DFT results

MgHfN2 (space group I4_1/amd, #141), +1.2% uniaxial deformation along [100]; r²SCAN; energy relative to the unstrained cell: 1.783 meV/atom; uniaxial stress, positive in tension: 4.378 GPa
NiSi2 (space group Fm-3m), +0.75% biaxial strain in the (110) plane; MACE-MPA-0 (machine-learned potential); energy relative to the unstrained cell: 1.010 meV/atom; mean in-plane stress, positive in tension: 1.575 GPa
In2Ga3NAs4 (space group R3m), +2% biaxial strain in the (0001) plane; r²SCAN+rVV10; energy relative to the unstrained cell: 8.552 meV/atom; mean in-plane stress, positive in tension: 3.026 GPa
HgZn3Se2Te2 (space group R3m, #160), +1% uniaxial deformation along [1-100]; GGA-PBEsol; energy relative to the unstrained cell: 0.392 meV/atom; uniaxial stress, positive in tension: 0.514 GPa
Ga3Al2BAs6 (space group P3m1), -0.8% biaxial strain in the (0001) plane; PET-OMAD-S (machine-learned potential); energy relative to the unstrained cell: 1.353 meV/atom; mean in-plane stress, positive in tension: -1.292 GPa
Ba4SiGeS4Se4 (space group Pm), +0.75% uniaxial strain along [010]; r²SCAN+D3(BJ)-ATM; energy relative to the unstrained cell: 0.292 meV/atom; uniaxial stress, positive in tension: 0.427 GPa
GaAl3As4 (space group P-43m), +3% biaxial strain in the (001) plane, other dimensions held; GFN1-xTB (tight binding); energy relative to the unstrained cell: 16.12 meV/atom; mean in-plane stress, positive in tension: 3.562 GPa
Pd2In3 (space group P-3m1, #164), (0001) plane strained biaxially by -2.4%; GGA-PBEsol (remark: doubtful: the k-mesh, or the interpolation on it, may be too coarse); energy relative to the unstrained cell: 13.04 meV/atom; mean in-plane stress, positive in tension: -4.851 GPa
Al2PAs (space group Pmc2_1, #26), +1.5% uniaxial deformation along [100], cell otherwise fixed; GGA-PBEsol; energy relative to the unstrained cell: 2.035 meV/atom; uniaxial stress, positive in tension: 2.036 GPa
Sr3Ga3Ge2SbO14 (space group P321, #150), (0001) plane strained biaxially by +3%; SevenNet-l3i5 (machine-learned potential); energy relative to the unstrained cell: 11.04 meV/atom; mean in-plane stress, positive in tension: 4.045 GPa
Hg3Zn2Te5 (space group I-4m2, #119), -1.2% uniaxial deformation along [001]; BEEF-vdW; energy relative to the unstrained cell: 0.380 meV/atom; uniaxial stress, positive in tension: -0.283 GPa
Cs2K2ZnP2 (space group R-3m, #166), (11-20) plane strained biaxially by +1.5%; GGA-PBEsol; energy relative to the unstrained cell: 1.649 meV/atom; mean in-plane stress, positive in tension: 0.462 GPa
K2HfCl2I4 (space group C2/m, #12), -1.2% uniaxial deformation along [001]; r²SCAN; energy relative to the unstrained cell: 0.374 meV/atom; uniaxial stress, positive in tension: -0.270 GPa
tetragonal strontium acetylide (space group I4/mmm, #139), under biaxial strain of -4.5% in the (001) plane, other dimensions fixed; PBEsol+D3(BJ); energy relative to the unstrained cell: 35.74 meV/atom; mean in-plane stress, positive in tension: -7.880 GPa
Ga7P3As2Sb2 (space group R3m), +3.6% shear strain between [11-20] and [0001]; PET-OMat-S (machine-learned potential); energy relative to the unstrained cell: 3.188 meV/atom; shear stress: 1.169 GPa
Pb2Cd2SSe3 (space group Pm, #6), sheared by +1.2% between the [001] and [010] axes; rev-vdW-DF2; energy relative to the unstrained cell: 0.265 meV/atom; shear stress: 0.271 GPa
Pb2CdSn2S5 (space group R-3m, #166), (0001) plane strained biaxially by -0.75%; r²SCAN+rVV10; energy relative to the unstrained cell: 0.787 meV/atom; mean in-plane stress, positive in tension: -0.700 GPa
Na2CsNbO4 (space group I-42m, #121), under biaxial strain of -3% in the (001) plane, other dimensions fixed; r²SCAN; energy relative to the unstrained cell: 12.99 meV/atom; mean in-plane stress, positive in tension: -4.191 GPa
RbCO3 (space group R-3c, #167), under biaxial strain of -3.6% in the (11-20) plane, other dimensions fixed; r²SCAN+SOC; energy relative to the unstrained cell: 6.109 meV/atom; mean in-plane stress, positive in tension: -1.490 GPa
InGa3As3N (space group Pm, #6), +3.6% uniaxial deformation along [001], cell otherwise fixed; HSE; energy relative to the unstrained cell: 12.03 meV/atom; uniaxial stress, positive in tension: 4.956 GPa
Be2SnSiAs4 (space group I-4, #82), (110) plane strained biaxially by +0.8%; vdW-DF-cx; energy relative to the unstrained cell: 1.278 meV/atom; mean in-plane stress, positive in tension: 1.260 GPa
Al2B3N5 (space group R3m, #160), (0001) plane strained biaxially by -1.5%; PET-MAD-S 1.6 (machine-learned potential); energy relative to the unstrained cell: 7.577 meV/atom; mean in-plane stress, positive in tension: -10.89 GPa
Cd3ZnSeTe3 (space group R3m), -1.5% biaxial strain in the (10-10) plane; optB88-vdW; energy relative to the unstrained cell: 2.894 meV/atom; mean in-plane stress, positive in tension: -0.930 GPa
In4P3Sb (space group Amm2, #38), under biaxial strain of +1.5% in the (100) plane, other dimensions fixed; GFN1-xTB (tight binding); energy relative to the unstrained cell: 5.297 meV/atom; mean in-plane stress, positive in tension: 1.950 GPa
ZnTe (zinc telluride) (space group P6_422, #181), -1.6% uniaxial deformation along [1-100]; r²SCAN; energy relative to the unstrained cell: 1.570 meV/atom; uniaxial stress, positive in tension: -1.240 GPa
La3ZnIn2 (space group P4/mmm, #123), (001) plane strained biaxially by +0.75%; PET-MAD-S 1.6 (machine-learned potential); energy relative to the unstrained cell: 0.155 meV/atom; mean in-plane stress, positive in tension: 0.117 GPa
PdAl2 (space group Fm-3m, #225), sheared by +6.75% between the [110] and [001] axes; PET-MAD-S 1.6 (machine-learned potential); energy relative to the unstrained cell: 7.500 meV/atom; shear stress: 2.264 GPa
LiBa4CuC2O10 (space group I-42m, #121), +1.5% uniaxial deformation along [100]; r²SCAN; energy relative to the unstrained cell: 1.209 meV/atom; uniaxial stress, positive in tension: 1.821 GPa
Cd3Hg2S4Te (space group Imm2, #44), (100) plane strained biaxially by -1.5%; PET-MAD-S 1.6 (machine-learned potential); energy relative to the unstrained cell: 2.968 meV/atom; mean in-plane stress, positive in tension: -1.159 GPa
Be2SeTe (space group I-42d, #122), (100) plane strained biaxially by +2.25%; r²SCAN+D3(BJ); energy relative to the unstrained cell: 7.539 meV/atom; mean in-plane stress, positive in tension: 2.673 GPa
zinc-blende ZnSe, +3% uniaxial deformation along [001]; GGA-PBEsol; energy relative to the unstrained cell: 3.192 meV/atom; uniaxial stress, positive in tension: 1.579 GPa
SrCaBi2O6 (space group R3), -2.25% biaxial strain in the (10-10) plane, other dimensions held; r²SCAN; energy relative to the unstrained cell: 10.08 meV/atom; mean in-plane stress, positive in tension: -5.011 GPa